Calculated properties

gaseous VEt3(OH)⁺ (singlet, cation of: triethyl(hydroxo)vanadium) was studied in ωB97X-D3(BJ), where its shortest central atom–ligand distance d(V–C) equals 1.947 Å, its maximum V–C distance (central atom to ligand) equals 1.966 Å, its V-O internuclear distance equals 1.683 Å, its smallest C–V–C bond angle equals 113 deg, its widest angle at vanadium between two V–C bonds equals 115 deg and its smallest carbon–vanadium–oxygen angle equals 104 deg.